Formula  Symmetry  Method  Result
ordered In0.25Al0.75N  Cm  r2SCAN  elastic constant C11 330 GPa; elastic constant C12 107 GPa; elastic constant C13 125 GPa; elastic constant C22 341 GPa; elastic constant C23 119 GPa; elastic constant C33 325 GPa
Ru2Ga2Cu3CaO12  C2/m  r2SCAN  elastic constant C11 356 GPa; elastic constant C12 128 GPa; elastic constant C13 147 GPa; elastic constant C22 406 GPa; elastic constant C23 146 GPa; elastic constant C33 334 GPa
InGaWO6  P-31c  r2SCAN  elastic constant C11 333 GPa; elastic constant C12 157 GPa; elastic constant C13 120 GPa; elastic constant C33 223 GPa; elastic constant C44 70.5 GPa; elastic constant C15 6.7 GPa
CrNiPt3  Cmcm  r2SCAN  elastic constant C44 119 GPa; elastic constant C55 151 GPa; elastic constant C66 118 GPa